Calculated properties

- HfTeH2 (space group R3m): SevenNet-l3i5 (machine-learned potential) bulk modulus 77 GPa
- calcium metaniobate (CaNb₂O₆) (space group C2/m): DFT (PBEsol) bulk modulus 100 GPa
- La₃FeGa₃Ge₂ (space group P6̄2m): PET-OMat-S (machine-learned potential) bulk modulus 65 GPa
- Sc₈C₄N (space group R3̄m): HSE06 hybrid DFT bulk modulus 114 GPa
- TaPtNiCu (space group I4̄m2): SevenNet-0 (machine-learned potential) bulk modulus 190 GPa
- Cr₄Fe₅ (space group I4/mmm): PET-OMat-S (machine-learned potential) bulk modulus 158 GPa
- NaIn₂I₃ (space group Immm): PET-OMat-S (machine-learned potential) bulk modulus 14 GPa
- Mg₂HgZnS₄ (space group R3m): DFT (PBEsol) bulk modulus 62 GPa
- Cs₂BaCdHgS₄ (space group Cm): r2SCAN meta-GGA bulk modulus 23 GPa
- Zr₃NbTe₈ (space group R3̄m): rVV10 bulk modulus 29 GPa
- CoAgAl (space group I4mm): MACE-MPA-0 (machine-learned potential) bulk modulus 119 GPa
- Co₂AgCu₂ (space group P3m1): MACE-MPA-0 (machine-learned potential) bulk modulus 132 GPa
- Hf₂CuGe (space group P2₁/m): r2SCAN meta-GGA bulk modulus 147 GPa
- CsTiTeSe (space group Cc): SevenNet-0 (machine-learned potential) bulk modulus 11 GPa
- VRu3 (space group Pm-3m): PET-OMat-S (machine-learned potential) bulk modulus 259 GPa
- MnFe₆Al₅ (space group Cmmm): SevenNet-l3i5 (machine-learned potential) bulk modulus 202 GPa
- Bi4STe2Se3 (space group Cm): PET-MAD-S 1.6+D3(BJ) (machine-learned potential) bulk modulus 34 GPa
- Na₃Li₃Zn₂NiO₆ (space group P31m): MACE-MPA-0 (machine-learned potential) bulk modulus 70 GPa
- Ti₄Nb₄Mo₄Co₃Cu (space group P4̄3m): MACE-MPA-0 (machine-learned potential) bulk modulus 189 GPa
- PtAgO2 (space group P2/m): MACE-MPA-0 (machine-learned potential) bulk modulus 92 GPa
- Sc₂ZnAl₃ (space group Pmm2): HSE06 hybrid DFT bulk modulus 87 GPa
- In₄Al₄N₂AsP₅ (space group Imm2): PET-MAD-S 1.6 (machine-learned potential) bulk modulus 82 GPa
- Ni₁₀InSn₅ (space group Immm): PET-OMat-S (machine-learned potential) bulk modulus 134 GPa
- Fe₅Al₄Si (space group P4/mmm): SevenNet-0 (machine-learned potential) bulk modulus 182 GPa
- Al₇RhNi₆Ag₂ (space group I4̄2m): MACE-MPA-0 (machine-learned potential) bulk modulus 142 GPa
- silicon ditelluride (SiTe₂) (space group C2/c): PET-OMat-S+D3(BJ) (machine-learned potential) bulk modulus 21 GPa
- BeCd4Te5 (space group Imm2): DFT (PBEsol) bulk modulus 44 GPa
- TaNbRu₃Co₃ (space group P4̄m2): MACE-MPA-0 (machine-learned potential) bulk modulus 254 GPa
- MgAl₂SnAs₄ (space group I4̄2m): DFT (PBEsol) bulk modulus 61 GPa
- Ba₂Cu₃Se₂O₂ (space group I4/mmm): r2SCAN meta-GGA bulk modulus 69 GPa
- Mg₄PdAl (space group I422): MACE-MPA-0 (machine-learned potential) bulk modulus 57 GPa
- ScRu₂Ge₂ (space group I4/mmm): DFT (PBEsol) bulk modulus 156 GPa